Q: What does harmonic transition-state theory on RPBE//rev-vdW-DF2 give for the reaction Ir(MeCp)(chd)* → Ir(MeCp)* + chd* on Ir(211) precovered with 7.7 NH per nm² (1.82 nm² cell, chd: 1,3-cyclohexadiene) (remark: an adsorbate's ring lies on the surface, and has nearly left its metal; the barrier may be far too high, as the path may not begin at the reactant's lowest pose; a lower path may have been missed; DFT didn't follow the whole path; may be too fast, as any rise to the separated fragments isn't counted; the reactant is unbound in this method, so this means little)?
A: The log10 of the forward rate constant in s⁻¹ at 200 °C is -4.8, the log10 of the forward rate constant in s⁻¹ at 300 °C is -1.5 and the log10 of the forward rate constant in s⁻¹ at 400 °C is 0.9.

Task: estimate the harmonic transition-state theory on r2SCAN+rVV10//rev-vdW-DF2 result for the reaction CH3CH2OH* → CH2CH2OH* + H* on Ru(0001) precovered with 1.3 dmpd per nm² (1.59 nm² cell, dmpd: 2,4-dimethylpentadienyl) (remark: the same calculation in rev-vdW-DF2 missed its lab check on clean surfaces' barriers).
Answer: log10 of the forward rate constant in s⁻¹ at 200 °C 6.8, log10 of the forward rate constant in s⁻¹ at 300 °C 7.7, log10 of the forward rate constant in s⁻¹ at 400 °C 8.4 and log₁₀(k_−1/s⁻¹), reverse step, per site with θ = 1 for each reacting adsorbate, T = 300 °C 5.7

Task: estimate the harmonic transition-state theory on RPBE//rev-vdW-DF2 result for the reaction MoH2Cp2* + H* → MoHCp2* + H2* on Mo(111) (remark: an adsorbate's ring lies on the surface, and has nearly left its metal; the barrier may be far too high, as the path may not begin at the reactant's lowest pose).
Answer: log₁₀(k1/s⁻¹), forward step, per site with θ = 1 for each adsorbed reactant, T = 200 °C -15.3, log₁₀(k1/s⁻¹), forward step, per site with θ = 1 for each adsorbed reactant, T = 300 °C -10.3 and log₁₀(k1/s⁻¹), forward step, per site with θ = 1 for each adsorbed reactant, T = 400 °C -6.9

Task: estimate the harmonic transition-state theory on RPBE//rev-vdW-DF2 result for the loss of one O atom from adsorbed CHCCHCCHO to the Rh(100) surface, leaving CHCCHCCH* and O*.
Answer: log10 of the forward rate constant in s⁻¹ at 200 °C 1.7, log10 of the forward rate constant in s⁻¹ at 300 °C 3.7, log10 of the forward rate constant in s⁻¹ at 400 °C 5.1 and log₁₀(k_−1/s⁻¹), reverse step, per site with θ = 1 for each reacting adsorbate, T = 300 °C 4.8